DFT results

Formula & System & Method & Remark & Result \\
\hline
amorphous HfO₂ with 6.7 OH/nm² & reaction O-H* + HfCl4 → O-HfCl3* + HCl at a full inhibitor layer of 1,3-dimethylimidazol-2-ylidene (bound by IMe + H* → C5H9N2*; 0.8 per nm²), 1.19 nm² cell & r2SCAN+rVV10 & not checked against measurements; from a constrained structure, not a true saddle; one patch of a glass that a learned potential made; the products lie above the transition state & transition-state energy (relative to the separated reactants) -1.86 eV; shift of the transition-state energy by the inhibitor (inhibited less uninhibited surface, each at its best site) -0.22 eV \\
clean Cu(111) & reaction [C4H9S]* + Ru(PhEt)(Et-chd) → [C4H9S]Ru(PhEt)* + Et-chd (Ru(PhEt)(Et-chd) = (1-ethyl-1,4-cyclohexadiene)(ethylbenzene)ruthenium) at a full inhibitor layer of butanethiol (bound by BuSH → C4H9S* + ½ H2; 6.1 per nm²), less one molecule per cell,, 1.48 nm² cell & optB88-vdW//r2SCAN+rVV10 & not checked against measurements; from a constrained structure, not a true saddle; its electronic state is in doubt & transition-state energy (relative to the separated reactants) 3.00 eV; activation barrier (from the adsorbed state) 3.92 eV \\
clean Ru(101̄0) & reaction HfCl4 → HfCl3* + Cl* at a full inhibitor layer of (dimethylamino)trimethylsilane (bound by SiMe3(NMe2) → SiC5H14N* + ½ H2; 2.2 per nm²), 0.92 nm² cell & r2SCAN+rVV10 & not checked against measurements; r2SCAN+rVV10's magnetism here may be an artefact; the top may be a constrained point on the way into the layer & transition-state energy (relative to the separated reactants) -0.51 eV; shift of the transition-state energy by the inhibitor (inhibited less uninhibited surface, each at its best site) 3.58 eV \\
bare TiN(100) & reaction Ru(tmm)(CO)3 → Ru(tmm)(CO)2* + CO* (Ru(tmm)(CO)3 = tricarbonyl(trimethylenemethane)ruthenium) at a full inhibitor layer of isopropanol (bound by iPrOH → C3H7O* + ½ H2; 5.0 per nm²), less one molecule per cell,, 1.78 nm² cell & rev-vdW-DF2//r2SCAN+rVV10 & not checked against measurements; from a constrained structure, not a true saddle; the top may be a constrained point on the way into the layer & transition-state energy (relative to the separated reactants) 1.08 eV; shift of the transition-state energy by the inhibitor (inhibited less uninhibited surface, each at its best site) 1.38 eV \\
bare W(110) & reaction [C4H9S]* + Hf(MeCp)2Me2 → Me* + [C4H9S]Hf(MeCp)2Me (Hf(MeCp)2Me2 = dimethylbis(methylcyclopentadienyl)hafnium) at a full inhibitor layer of butanethiol (bound by BuSH → C4H9S* + ½ H2; 6.1 per nm²), less one molecule per cell,, 1.48 nm² cell & optB88-vdW//r2SCAN+rVV10 & not checked against measurements; from a constrained structure, not a true saddle; the reference layer relaxed to a lower form & transition-state energy (relative to the separated reactants) 5.14 eV; activation barrier (from the adsorbed state) 6.05 eV \\
amorphous SiO₂ with 4.1 OH/nm² & reaction O-[C3H9Si]* + TiI4 → O-TiI3* + [C3H9Si]I at a full inhibitor layer of (dimethylamino)trimethylsilane (bound by SiMe3(NMe2) + H* → SiC3H9* + C2H7N; 2.8 per nm²), 1.45 nm² cell & HSE06-D3(BJ)//r2SCAN+rVV10 & not checked against measurements; one patch of a glass that a learned potential made; the slab has a lower form & transition-state energy (relative to the separated reactants) 1.62 eV; activation barrier (from the adsorbed state) 2.32 eV; reaction energy (from the separated reactants to the adsorbed products) -0.02 eV; reaction energy (from the separated reactants to the separated products) -0.37 eV \\
model of the native oxide film on cobalt, wurtzite CoO(0001) with bridging OH at a surface density of 5.7 nm⁻² & reaction O-H* + HfCl4 → O-HfCl3* + HCl at a full inhibitor layer of 3-hexyne (bound by hexyne + H* → C6H11*; 2.8 per nm²), less one molecule per cell,, 1.40 nm² cell & optB88-vdW//r2SCAN+rVV10 & not checked against measurements; from a constrained structure, not a true saddle; the products lie above the transition state; this method nearly closes the oxide's gap & transition-state energy (relative to the separated reactants) -1.96 eV; shift of the transition-state energy by the inhibitor (inhibited less uninhibited surface, each at its best site) 0.30 eV \\